Computed values

Q: What does HSE06 ΔSCF on r²SCAN+rVV10 geometries give for a surface O atom (bonded to 2 H and Hf; donating 2 H bonds to O; 1.2 Å below the adsorbate-free surface's top heavy atom) beside reacted CF3COOH (split into C2F3O2 (on Hf) and H (on O)) on amorphous HfO2 with 6.7 OH groups/nm² (coverage 0.84 per nm²) (remark: its lab check passed, but had no case like this; one small patch, and a learned potential made the glass; other products may be lower)?
A: The E_B(O 1s) (adsorbate-free surface E_vac = 0, calibrated to one experimental line) is 538.33 eV and the oxygen 1s core-electron binding energy shift (ΔCEBE) from the same level in the substrate is 3.98 eV.

Task: estimate the PBEsol ΔSCF on r²SCAN+rVV10 geometries result for a surface O atom (bonded to H and Si, and to Hf of the adsorbate; donating an H bond to O; 0.4 Å below the adsorbate-free surface's top heavy atom; one of 2 alike) beside intact adsorbed HfI4 on amorphous SiO2 with 4.1 OH per nm² (coverage 0.69 per nm²) (remark: its lab check passed, but had no case like this; one small patch, and a learned potential made the glass; the surface is metastable, as it has a lower form).
Answer: E_B(O 1s) (adsorbate-free surface E_vac = 0, calibrated to one experimental line) 538.47 eV and oxygen 1s core-electron binding energy shift (ΔCEBE) from the same level in the substrate 0.31 eV

Q: What does HSE06 ΔSCF on r²SCAN+rVV10 geometries give for a surface O atom (bonded to 2 Al, and to Si of the adsorbate; 0.2 Å above the adsorbate-free surface's top heavy atom) beside reacted SiMeCl3 (split into CH3Cl2Si (on Al and O) and Cl (on Al)) on bare α-Al2O3 (0001) substrate (coverage 0.73 per nm²) (remark: its lab check passed, but had no case like this; other products may be lower)?
A: The E_B(O 1s) (adsorbate-free surface E_vac = 0, calibrated to one experimental line) is 537.24 eV and the oxygen 1s core-electron binding energy shift (ΔCEBE) from the same level in the substrate is 2.01 eV.

Q: What does r²SCAN ΔSCF on r²SCAN+rVV10 geometries give for an O atom (in C2F3O2; bonded to C; accepting 2 H bonds from O) of the adsorbed product of the step OH* + CF3COOH → O2CCF3* + H2O on hydroxylated MgO(111), with 13.1 bridging OH per nm² (coverage 1.09 per nm²) (remark: its lab check passed, but had no case like this; the product may have lower forms; less sure, as electrons probably drifted into a level that the hole pulls down)?
A: The E_B(O 1s) (adsorbate-free surface E_vac = 0, calibrated to one experimental line) is 535.39 eV, the oxygen 1s core-electron binding energy shift (ΔCEBE) from the same level in the substrate is 3.16 eV and the O 1s final-state shift vs. the substrate line is 0.46 eV.

Q: What does PBEsol ΔSCF on r²SCAN+rVV10 geometries give for a surface O atom (bonded to H, Zn and Ga; 0.5 Å below the adsorbate-free surface's top heavy atom) beside reacted hexafluoroacetylacetone (enol) (split into C5HF6O2 (on Ga) and H (on O)) on amorphous InGaZnO4 with 6.9 OH groups/nm² (coverage 0.86 per nm²) (remark: its lab check passed, but had no case like this; one small patch, and a learned potential made the glass; the surface is metastable, as it has a lower form; other products may be lower)?
A: The E_B(O 1s) (adsorbate-free surface E_vac = 0, calibrated to one experimental line) is 536.86 eV and the oxygen 1s core-electron binding energy shift (ΔCEBE) from the same level in the substrate is 2.21 eV.

Q: What does PBEsol ΔSCF on r²SCAN+rVV10 geometries give for a surface O atom (bonded to 3 Mo, and to Mo of the adsorbate; 0.1 Å above the adsorbate-free surface's top heavy atom) beside reacted Mo(C6H6)2 (split into C6H6Mo (on Mo and O) and C6H6 (with no bond to the surface)) on Mo(110) with half a monolayer of O adsorbed at three-fold hollows in a (2×1) pattern (coverage 0.89 per nm²) (remark: its lab check passed, but had no case like this; other products may be lower)?
A: The O 1s core-level binding energy relative to E_F (calibrated against one experimental peak) is 531.05 eV.

Q: What does HSE06 ΔSCF on r²SCAN+rVV10 geometries give for a surface O atom (bonded to H, and to B of the adsorbate; donating an H bond to O; 0.7 Å above the adsorbate-free surface's top heavy atom) beside reacted BCl3 (split into BCl2HO (with OH from the slab, with no bond to the surface) and Cl (on Si)) on Si(100)(2×1) with 0.5 ML OH and 0.5 ML H paired on each dimer, with OH confined to one side of the row (coverage 0.85 per nm²) (remark: its lab check passed, but had no case like this; other products may be lower)?
A: The E_B(O 1s) (adsorbate-free surface E_vac = 0, calibrated to one experimental line) is 537.06 eV.

Q: What does r²SCAN ΔSCF on r²SCAN+rVV10 geometries give for an O atom (bonded to Ru) of intact adsorbed RuO4 on amorphous Si3N4 bearing 4.3 NH2 groups and 4.3 NH groups per square nanometer (coverage 0.86 per nm²) (remark: its lab check passed, but had no case like this; one small patch, and a learned potential made the glass; the surface is metastable, as it has a lower form; a bond of the surface opens; less sure, as electrons probably drifted into a level that the hole pulls down; about the mean of a spin-split line)?
A: The E_B(O 1s) (adsorbate-free surface E_vac = 0, calibrated to one experimental line) is 533.55 eV.